Task: estimate the r2SCAN meta-GGA result for Ta2Ni3Se8 [Pbam].
Answer: mean electron effective mass 0.64 electron masses

Q: What does r2SCAN shifted to the HSE06 gap give for LiPtRhO4 [Imma]?
A: The refractive index at 589 nm (along a) is 2.48, the refractive index at 589 nm (along b) is 2.53 and the refractive index at 589 nm (along c) is 2.53.

Q: What does r2SCAN meta-GGA give for Tb9Sb5O5 [P4/n]?
A: The nearest neighbours (Tb–O) is 2.20 Å and the nearest neighbours (Tb–Sb) is 3.10 Å.

Task: estimate the r2SCAN shifted to the HSE06 gap result for EuSc3B4O12 [C2/c].
Answer: refractive index at long wavelengths 1.84, electronic permittivity 3.38, refractive index at 589 nm 1.95, birefringence at long wavelengths 0.145, birefringence at 589 nm 0.262 and onset of direct absorption at 1 per μm 2.52 eV